Relaxed structures from a DFT study of a free-standing 0.46 nm diameter [100] nanowire of Al3Ti (I4/mmm); D022 structure, 4 atoms per repeat

They can include metastable forms, forms that only their symmetry keeps from distorting, and reference structures, such as a clean host or a free molecule. Many lattices were held, and may come from another functional.

A wire (3 Al and 1 Ti atoms), relaxed in r2SCAN:
4
Lattice="3.8223 0 0 0 13.9 0 0 -6.95 12.0378" pbc="T F F"
Al 1.911 4.39 5.038
Ti 0 2.595 5.142
Al 1.911 2.498 6.936
Al 0 4.417 6.96
